First-principles data

rutile GeO2 (P42/mnm) with Mo on 6.25% of the Ge sites (2.2×10²¹ cm⁻³), periodic array of neutral dopants, at the undoped r2SCAN lattice, no spin-orbit coupling / HSE06 on r2SCAN geometries (remark: not checked against measurements) / centre energy of the second-lowest minority-spin Mo d band in the conduction band relative to Ev 5.45 eV / onset of the second-lowest minority-spin Mo-d level in the conduction band above E_VBM 5.37 eV / top of the second-lowest minority-spin Mo d state within the conduction band, measured from the VBM 5.53 eV / filling of the second minority-spin Mo d level counted up from the lowest, in the conduction band 0.0 % / Mo share of the second-lowest minority-spin Mo d level in the conduction band 72 %